Simulation summary

According to PBEsol, Ga6P4SbAs (No. 6) ((001) in-plane biaxial strain of -3.6%) has a strain energy of 33.20 meV atom⁻¹ and a mean biaxial stress (tension positive) of -7.021 GPa.